film of tetragonal Zr2Ni (101) on tetragonal MoSi2 (101) | r2SCAN+rVV10 | ideal work of separation (W_sep) 4.19 J/m^2 | shortest interatomic distance across the interface 2.28 Å | contact potential difference (CPD) -1.52 eV
rhombohedral RbDyO2 (10-14) grown on hexagonal MoSe2 (0001), lattice match 2 | r2SCAN+rVV10 with HSE06 band edges (remark: 4f levels left out) | VBO (RbDyO2 − MoSe2) 0.0341 eV | CBO (RbDyO2 − MoSe2) 3.67 eV
Bi3Ta electrode on a-Al2O3 | DFT-r2SCAN (remark: a learned potential made the glass) | work function Φ of the detached electrode 4.07 eV | unrelaxed work of separation 0.284 J/m^2
film of tetragonal FePd (100) on hexagonal MoC (10-10) | r2SCAN+rVV10 | ideal work of separation (W_sep) 3.94 J/m^2 | shortest interatomic distance across the interface 1.86 Å | contact potential difference (CPD) -1.23 eV
film of NaCl-type LiH (100) on trigonal TiS2 (0001) | r2SCAN+rVV10 | ideal work of separation (W_sep) 0.383 J/m^2 | shortest interatomic distance across the interface 2.66 Å | interface dipole -1.05 eV
cubic CdS (100) grown on cubic ZnGa2O4 (100), lattice match 2 | r2SCAN+rVV10 with HSE06 band edges | VBO (CdS − ZnGa2O4) 2.25 eV | CBO (CdS − ZnGa2O4) -0.0615 eV
Sc2ZnO4 [Pnma, no. 62] | DFT-r2SCAN | net spin moment 0.0 μB per atom
film of cubic CaF2 (110) on orthorhombic MoO3 (100) | r2SCAN+rVV10 | ideal work of separation (W_sep) 0.316 J/m^2 | shortest interatomic distance across the interface 2.56 Å | interface dipole 0.254 eV